F4Tl2Zn (I4/mmm), (100)-oriented surface, 6.2 Å thick
functional: DFT-HSE06
E_vac − E_VBM: 6.69 eV

GaHgITe, Cd_Ga center in a sheet, substitution level 1/9
functional: HISS
remark: doubtful
E_vac − E_VBM: 6.03 eV